First-principles data

Compound & Symmetry & System & Method & Result \\
\hline
yttrium indium oxide Y$_3$InO & Pm-3m, no. 221 & - & LDA (VWN) & density of electronic states g(E) within roughly 0.2 eV on either side of the Fermi level 0.587 states/eV per atom \\
Zn$_2$SeTe & P3m1, no. 156 & at a pressure of 1 GPa & PET-MAD-S 1.6+D3(BJ) (machine-learned potential) & average volume per atom 24.7 Å³ per atom \\
Na2LiAgAu2C6 & C2 & - & r²SCAN & enthalpy of formation 0.21 eV per atom \\
CrMo$_2$Ir$_6$Zn$_3$ intermetallic & Cmmm, no. 65 & - & MACE-MPA-0 (machine-learned potential) & B$_0$ 260 GPa \\
orthorhombic potassium metaniobate & - & +1.6% biaxial strain in (010), no Poisson relaxation & r²SCAN & strain energy per atom 7.287 meV per atom; average in-plane normal stress (+ tensile, − compressive) 5.343 GPa \\
Na2LiAg3C6 & R32 & - & r2SCAN+D3(BJ)-ATM+SOC & average volume per atom 19.2 Å³ per atom \\
SrCuZnGa$_2$ intermetallic & I-4m2, no. 119 & - & PET-OMAD-S (machine-learned potential) & enthalpy of formation -0.33 eV per atom \\
W$_2$IrNi intermetallic & Pmm2, no. 25 & - & HSE & polycrystalline transverse sound velocity 2.845 km/s; Debye temperature from elastic constants 393.0 K \\